DFT results

compound, space group, case, functional, result
GaSe2Y3, Immm, external pressure of 1.5 GPa, OFR2, average DOS within approximately ±0.2 eV of the Fermi level 0.220 states/eV per atom
Ni3AgIn4, P4/mmm, P4/mmm order with 33% unlike pairs, DFT (PBEsol), average DOS within approximately ±0.4 eV of the Fermi level 0.419 states/eV per atom; energy relative to the Im-3m ordering -28.70 meV/atom